Within PET-MAD-S 1.6 (machine-learned potential), TiZnCSe in Pmm2 is found to have a shear modulus (Hill average) of 32.89 GPa, a Young's modulus (Hill average) of 88.36 GPa and a highest zone-centre vibration of the computed cell of 565.4 cm⁻¹.
Ni₂CrMnAs₂ in Pm ((2,2) superlattice) was studied in PET-OMat-S (machine-learned potential), where its shear modulus (Hill average) equals 24.66 GPa and its Young's modulus (Hill average) equals 68.86 GPa.
Within PBEsol, Ga₂In₂P₂SbAs in P3m1 ((1,1) superlattice) (remark: doubtful) is found to have a shear modulus (Hill average) of 30.40 GPa, a Young's modulus (Hill average) of 78.03 GPa, an elastic constant C11 of 102.5 GPa, an elastic constant C12 of 39.43 GPa, an elastic constant C13 of 30.93 GPa and an elastic constant C33 of 134.1 GPa.
PbSnSi₂Ge₄ in P3m1 ((1,1) superlattice) was studied in GFN1-xTB (tight binding), where its shear modulus (Hill average) equals 15.25 GPa, its Young's modulus (Hill average) equals 42.18 GPa, its elastic constant C11 equals 74.26 GPa, its elastic constant C12 equals 54.84 GPa, its elastic constant C13 equals 44.01 GPa and its elastic constant C33 equals 107.0 GPa.
Within MACE-MPA-0 (machine-learned potential), Ni₄PtPdFe₂ in Pm ((2,2) superlattice) is found to have a shear modulus (Hill average) of 90.75 GPa, a Young's modulus (Hill average) of 236.2 GPa, a Poisson's ratio (Hill average) of 0.301, a longitudinal speed of sound in a polycrystal of 5.445 km/s, a transverse speed of sound in a polycrystal of 2.903 km/s and an elastic Debye temperature of 416.2 K.
Within EAM (force field), MoTaZr in Cmmm ((1,1) superlattice) is found to have a shear modulus (Hill average) of 65.70 GPa, a Young's modulus (Hill average) of 175.9 GPa, a Poisson's ratio (Hill average) of 0.339, a longitudinal speed of sound in a polycrystal of 4.921 km/s, a transverse speed of sound in a polycrystal of 2.431 km/s and an elastic Debye temperature of 308.2 K.
Ni₂Pt₂Co in R3m was studied in EAM (force field), where its shear modulus (Hill average) equals 58.47 GPa, its Young's modulus (Hill average) equals 159.6 GPa, its elastic constant C11 equals 295.3 GPa, its elastic constant C12 equals 163.9 GPa, its elastic constant C13 equals 140.0 GPa and its elastic constant C33 equals 293.1 GPa.
Within MACE-MPA-0 (machine-learned potential), SnHfGeSiO₈ in Cmm2 ((1,1) superlattice) is found to have a shear modulus (Hill average) of 116.3 GPa, a Young's modulus (Hill average) of 295.3 GPa, a highest zone-centre vibration of the computed cell of 810.6 cm⁻¹, a Poisson's ratio (Hill average) of 0.270, a longitudinal speed of sound in a polycrystal of 7.338 km/s and a transverse speed of sound in a polycrystal of 4.121 km/s.
Ba₂AsPBr₂ in P1 ((1,1) superlattice) was studied in SevenNet-l3i5 (machine-learned potential), where its shear modulus (Hill average) equals 10.46 GPa, its Young's modulus (Hill average) equals 28.25 GPa, its highest zone-centre vibration of the computed cell equals 288.3 cm⁻¹, its Poisson's ratio (Hill average) equals 0.350, its longitudinal speed of sound in a polycrystal equals 3.220 km/s and its transverse speed of sound in a polycrystal equals 1.545 km/s.
Within PET-OMat-S (machine-learned potential), Ni₂PtPdCo₂Fe₂ in Pmmm ((1,1) superlattice) is found to have a shear modulus (Hill average) of 89.29 GPa and a Young's modulus (Hill average) of 230.0 GPa.
Within PET-MAD-S 1.6 (machine-learned potential), GaInAlP₂As in Pmm2 ((1,1) superlattice) is found to have a shear modulus (Hill average) of 38.94 GPa, a Young's modulus (Hill average) of 98.42 GPa, a Poisson's ratio (Hill average) of 0.264, a Vickers hardness (empirical estimate) of 5.881 GPa, a longitudinal speed of sound in a polycrystal of 5.367 km/s and a transverse speed of sound in a polycrystal of 3.041 km/s.
Within PET-OMat-S (machine-learned potential), CoNiSi2Ge2 in P4mm (1 + 1 superlattice) is found to have a shear modulus (Hill average) of 38.38 GPa, a Young's modulus (Hill average) of 104.9 GPa and a highest zone-centre vibration of the computed cell of 327.8 cm⁻¹.
CdPb₃Se₄ in C2/m was studied in MACE-MPA-0 (machine-learned potential), where its shear modulus (Hill average) equals 18.14 GPa, its Young's modulus (Hill average) equals 47.94 GPa, its highest zone-centre vibration of the computed cell equals 140.6 cm⁻¹, its Poisson's ratio (Hill average) equals 0.321, its longitudinal speed of sound in a polycrystal equals 2.997 km/s and its transverse speed of sound in a polycrystal equals 1.538 km/s.
VTaC in P3m1 was studied in SevenNet-0 (machine-learned potential), where its shear modulus (Hill average) equals 78.04 GPa, its Young's modulus (Hill average) equals 207.2 GPa, its elastic constant C11 equals 322.0 GPa, its elastic constant C12 equals 136.3 GPa, its elastic constant C13 equals 139.0 GPa and its elastic constant C33 equals 327.9 GPa.
Within PET-OMAD-S (machine-learned potential), ZnHgSiSe₂S₂ in P4̄ ((2,2) superlattice) is found to have a shear modulus (Hill average) of 20.36 GPa, a Young's modulus (Hill average) of 52.02 GPa, a Poisson's ratio (Hill average) of 0.278, a longitudinal speed of sound in a polycrystal of 3.495 km/s, a transverse speed of sound in a polycrystal of 1.938 km/s and an elastic Debye temperature of 227.4 K.
Within PBE+D3(BJ), 1T-HfS2 in P-3m1 is found to have a shear modulus (Hill average) of 29.14 GPa, a Young's modulus (Hill average) of 70.67 GPa, an elastic constant C11 of 146.2 GPa, an elastic constant C12 of 27.22 GPa, an elastic constant C13 of 9.08 GPa and an elastic constant C33 of 46.22 GPa.
Within PET-OMat-S+D3(BJ) (machine-learned potential), MoSTe in R3m is found to have a shear modulus (Hill average) of 35.45 GPa, a Young's modulus (Hill average) of 91.08 GPa, an elastic constant C11 of 188.8 GPa, an elastic constant C12 of 46.32 GPa, an elastic constant C13 of 27.10 GPa and an elastic constant C33 of 95.83 GPa.
Within SevenNet-l3i5 (machine-learned potential), Al₂Ni₂Cu₃Ag in Pmm2 is found to have a shear modulus (Hill average) of 36.93 GPa, a Young's modulus (Hill average) of 101.3 GPa, a highest zone-centre vibration of the computed cell of 305.9 cm⁻¹, a Poisson's ratio (Hill average) of 0.372, a longitudinal speed of sound in a polycrystal of 4.884 km/s and a transverse speed of sound in a polycrystal of 2.204 km/s.
TaWN in R-3m (2 + 2 superlattice) was studied in PET-OMat-S (machine-learned potential), where its shear modulus (Hill average) equals 70.46 GPa, its Young's modulus (Hill average) equals 194.6 GPa, its elastic constant C11 equals 373.7 GPa, its elastic constant C12 equals 226.0 GPa, its elastic constant C13 equals 230.2 GPa and its elastic constant C33 equals 334.2 GPa.
Within MACE-MPA-0 (machine-learned potential), HfTiCN in P-6m2 (2 + 2 superlattice) is found to have a shear modulus (Hill average) of 136.8 GPa, a Young's modulus (Hill average) of 344.4 GPa, an elastic constant C11 of 454.9 GPa, an elastic constant C12 of 141.4 GPa, an elastic constant C13 of 118.9 GPa and an elastic constant C33 of 472.2 GPa.
NbZrCN in P4mm ((2,2) superlattice) was studied in PET-OMAD-S (machine-learned potential), where its shear modulus (Hill average) equals 145.3 GPa and its Young's modulus (Hill average) equals 364.8 GPa.
Within PET-OMat-S (machine-learned potential), PtCo in P4/nmm ((2,2) superlattice) is found to have a shear modulus (Hill average) of 90.72 GPa, a Young's modulus (Hill average) of 237.6 GPa, a Poisson's ratio (Hill average) of 0.310, a longitudinal speed of sound in a polycrystal of 4.568 km/s, a transverse speed of sound in a polycrystal of 2.399 km/s and an elastic Debye temperature of 336.4 K. Experiment gives PtCo (phase not stated) a Young's modulus of 196.13 GPa (tempered after quenching, partly ordered).
ZnAgMn₆CN in P4mm ((1,1) superlattice) was studied in PET-OMat-S (machine-learned potential), where its shear modulus (Hill average) equals 50.56 GPa, its Young's modulus (Hill average) equals 127.5 GPa and its highest zone-centre vibration of the computed cell equals 644.9 cm⁻¹.
Within PET-OMat-S (machine-learned potential), PdNiBaAs₂ in P2₁/m ((1,1) superlattice) is found to have a shear modulus (Hill average) of 24.79 GPa and a Young's modulus (Hill average) of 63.95 GPa.